[r2SCAN+rVV10] Ru(0001) with no preadsorbed species, loss peak (mostly the antisymmetric deformation of CH3 bonded to N) in the infrared difference spectrum (after less before, reacting groups only, field normal to the surface, 20 cm-1 line width) of the step NMe2* + H* → HNMe2 (earlier: HNMe2 dissociates at a bond to H), 1.0 nm² cell (remark: such values missed their lab check in r2SCAN+rVV10; the product may have lower forms): wave number (harmonic) = 1489 cm-1
[HSE06 on r2SCAN+rVV10 geometries] double-layer α-In2Se3 with an AcBbA lower layer (4-fold side up) and a BcCaB upper layer (4-fold side down), sites lettered from the bottom, anions in capitals (remark: not checked against measurements; a layer's own planes slip at some shifts, so it may keep its form only by symmetry): change in average atomic-site electrostatic potential from the bottom layer to the top layer = 0.8 mV
[HSE06] β-Ga2O3 in C2/m, substitutional tungsten on the gallium site, on the Ga site with 6 O neighbours at a mean 2.00 Å, net spin 2 μB at charge +1 and 3 μB at charge 0 (remark: from an extrapolated curve; such values missed their lab check): E(q = 0, Req of q = +1) − E(q = 0, Req of q = 0) = 0.91 eV, S (q = 0, from the q = +1 geometry) = 16
[LDA + Kubo-Greenwood on PBEsol geometries] AlRu in Pm-3m, randomly distributed Al_Ru substitutional defects, 2.8 per 100 lattice sites, or 6% of the Ru sites, atoms at rest, averaged over directions (remark: not checked against measurements): residual electrical resistivity = 25.3 micro-ohm cm, residual electrical resistivity normalized by defect concentration = 8.9 μΩ cm per % of sites
[PBEsol] wz-AlN:Mg,Sn with 25% Mg and 25% Sn as percentages of all cation sites, stress-free, one quasi-random Al24Mg12Sn12N48 cell, single domain (remark: not checked against measurements): elastic stiffness coefficient c11 (Voigt notation) = 275 GPa, elastic stiffness coefficient c12 (Voigt notation) = 112 GPa, elastic stiffness coefficient c13 (Voigt notation) = 93 GPa, elastic stiffness coefficient c33 (Voigt notation) = 260 GPa, elastic stiffness coefficient c44 (Voigt notation) = 77 GPa
[B3LYP-D4/C-PCM] gallium–oxygen bond rupture by the combined action of HF and H3O⁺ in water for the Ga(OH)2(H2O)–OSi(OH)3 cluster representing gallium silicate, 3 further explicit waters, etchant at 1 mol/L, its parts already together, a path on which the metal first binds the new group (remark: this method missed its lab check; the metal has fewer neighbors than in many solids, so may react far more easily than its film; the metal may hold too few waters; ωB97M-V's barriers on metals are below measured ones; forms with a further bridge, which can be much lower, were left out): rise in G at 25 °C evaluated between the same two points as the ωB97M-V barrier = 36.5 kJ mol⁻¹
[r2SCAN-D4//ωB97X-D3(BJ)] gas-phase dissociative electron attachment e⁻ + CH3C≡CH → C2H + CH3⁻, parent molecule: propyne (remark: not checked against measurements): thermochemical onset at 0 K = 5.32 eV
[ωB97X-D3(BJ)] gaseous La(iPr-fmd)2⁺, singlet, cation of: bis(N,N'-diisopropylformamidinato)lanthanum: shortest distance from the central lanthanum atom to a ligand nitrogen atom = 2.366 Å, maximum La–N distance (central atom to ligand) = 2.464 Å, min ∠N-La-N = 57 °, widest N–La–N angle = 153 °
[HSE06 on r2SCAN+rVV10 geometries] a free-standing (100) film of 2 cation layers cut from monoclinic (P21/c) Hf0.5Zr0.5O2, Hf and Zr in alternate planes, bare (remark: not checked against measurements; the k-mesh can miss a band edge): electron affinity from the bulk CBM, averaged over both surfaces = 2.98 eV
[r2SCAN] polar orthorhombic ZrO2 (space group 29) with cation-site Bi at 18.8% and compensating O vacancies on 4.69% of the O sublattice, stress-free, one quasi-random Zr26Bi6O61 cell, single domain, axis 1 the long one and 3 along the polarization as counted from fluorite (remark: not checked against measurements; a more distorted form of the stress-free polar phase is lower): piezoelectric stress coefficient e33 = -0.92 C/m2, piezoelectric stress coefficient e31 = -1.99 C/m2, piezoelectric stress coefficient e32 = -2.06 C/m2, piezoelectric stress coefficient e15 = -0.39 C/m2, piezoelectric stress coefficient e24 = 0.38 C/m2
[RPBE on rescaled r2SCAN geometries] TaAs in I41md, freestanding NW (wire axis ∥ [100], D = 0.8 nm), 10 atoms per repeat, as Ta5As5, 300 K, current along the wire (remark: not checked against measurements; very sensitive to the Fermi level): ballistic conductance for a Fermi level shift of -0.2 eV = 2.44 G₀, ballistic conductance for a Fermi level shift of -0.1 eV = 2.01 G₀, ballistic conductance for a Fermi level shift of +0.1 eV = 3.28 G₀, ballistic conductance for a Fermi level shift of +0.2 eV = 3.92 G₀
[r2SCAN+rVV10] bixbyite In2O3(111) with 3.4 bridging OH nm⁻², after F substitution of 2.3 OH nm⁻², 1.78 nm² cell: energy of the slab's highest occupied electronic state, with the vacuum level at zero = -6.78 eV, E_LUMO − E_vac of the slab = -5.00 eV
[PBEsol ΔSCF on HSE06 geometries] orthorhombic HfO2(100) on amorphous Al2O3, Al atom (bonded to 5 O at 1.81 to 1.97 Å; 2.3 Å into the amorphous Al2O3 from the interface) in a stack (remark: atoms' shifts narrowly missed their lab check; one small model of the interface; the frozen core made Al's shifts 12% off in test molecules): Al 2p BE shift (reference: mean peak position inside the amorphous Al2O3 film) = 0.49 eV, initial-state contribution to the Al 2p core-level shift relative to the mean line inside the amorphous Al2O3 = 0.61 eV, final-state screening component of the Al 2p XPS shift from the mean line in the bulk-like region of the amorphous Al2O3 = -0.12 eV
[r2SCAN+rVV10] I41/amd TiO2 (anatase) as a freestanding (100) slab 8 cation layers thick, 2×1 cell, with 2 × (O replaced by 2 F) on each face per 72 Å² cell (remark: not checked against measurements): bond length averaged over surface fluorine atoms attached to 1 cation = 1.75 Å, average net Bader charge of F with 1 cation neighbor at the surface = -0.58 e, average metal–fluorine bond distance for surface F bonded to 2 cations = 1.99 Å, average Bader charge of surface F_2c = -0.71 e, average metal–oxygen bond distance for surface O bonded to 2 cations = 1.83 Å, average Bader charge of surface O_2c = -1.02 e
[r2SCAN] nitrogen-on-oxygen substitutional defect in amorphous indium-gallium-zinc oxide (In:Ga:Zn molar ratio of 10:1:1), at an O site originally bonded to In at 2.07 Å, In at 2.10 Å, In at 2.16 Å (remark: a learned potential made the glass; not checked against measurements, and a related check on crystals missed; one site in one model; in a larger cell the conduction band may take its electrons): incorporation energy of ½N2 into the O vacancy (initial charge 0, final charge -1, Fermi energy at the CBM, negative if exothermic) = 1.57 eV, incorporation energy of ½N2 into the O vacancy (initial charge +2, final charge -1, Fermi energy at the CBM, negative if exothermic) = 2.54 eV
[r2SCAN on HSE06 geometries] wurtzite GaN in P63mc, substitutional nickel on the gallium site, charge -1, spin 1, about C1 symmetry: combined contribution of all gallium atoms to the net spin magnetisation = 0.03 electrons, combined contribution of all nitrogen atoms to the net spin magnetisation = 0.34 electrons, combined contribution of all nickel atoms to the net spin magnetisation = 1.63 electrons
[LDA] wurtzite AlN containing 8.33 at.% gallium relative to total cations, stress-free, one quasi-random Al44Ga4N48 cell: stiffened longitudinal acoustic velocity along c = 10.62 km s⁻¹
[HISS] amorphous indium zinc oxide (In:Zn = 1:5 in atomic ratio) with interstitial hydrogen, 150-atom sample no. 2 (remark: a learned potential made the glass; not checked against measurements): (+1/-1) transition level below the conduction band minimum (most stable site for each charge state, hydride only for charge -1) = -0.89 eV, energy separation EC − ET for the +1/-1 transition between the lowest-energy sites of the two charge states = -0.89 eV
[r2SCAN+rVV10//rev-vdW-DF2] Mo3Al in Pm-3n, (110) surface, outer planes as cut: Mo2/Mo2/Mo2/Al2 at depths of 0.0/0.9/1.8/2.6 Å (remark: not checked against measurements): surface energy (at mid-range chemical potentials) = 3.93 J/m^2
[rev-vdW-DF2] otherwise H-passivated (110) surface of Si, band of the Si-H stretch of SiH2 bonded to Cl and Si (2 modes per cell) at the reacting site before the step SiH2Cl* → SiH* + HCl(g) (at two bonded surface atoms (Si-SiH2Cl and Si-H)), 1.3 nm² cell (remark: not checked against measurements): per-cell infrared absorption intensity for light polarized normal to the surface = 4.0 km/mol
[r2SCAN] zincblende BAs, phosphorus at an interstitial site (remark: the spin is unsure; a lower state may be missing): no. of unpaired electrons for defect charge +1 = 0.0, no. of unpaired electrons for defect charge 0 = 1, no. of unpaired electrons for defect charge -1 = 0.0, local magnetic moment on the P atom in charge state 0, within its PAW sphere = 0.25 Bohr magnetons
[PBEsol on HSE06 geometries] monoclinic HfO2 in P21/c, interstitial Ta, charge 0, spin 1/2, about C1 symmetry, nucleus: O with 4 Hf at 2.11 to 2.26 Å, 3.29 Å from the atom with the most spin: ¹⁷O isotropic hyperfine coupling constant = -14.5 MHz, ¹⁷O anisotropic hfi parameter (A∥ − a)/2 = -3.48 MHz, quadrupolar coupling constant χ of oxygen-17 = -0.96 MHz, integrated spin magnetization in the atom's Voronoi volume = 0.048 electrons
[HSE06 on r2SCAN+rVV10 geometries] wurtzite GaN containing 41.7 at.% gadolinium relative to total cations, stress-free, one quasi-random Ga28Gd20N48 cell, uniform polarization reversal through the layered hexagonal structure (remark: not checked against measurements): polarisation switching barrier = 202.3 meV per formula unit
[r2SCAN+rVV10] BMe3 adsorbed on bare TiN(100), coverage 0.86 per nm², intact (remark: this method missed its lab check): electronic adsorption energy ΔE_ads, exothermic negative = -1.04 eV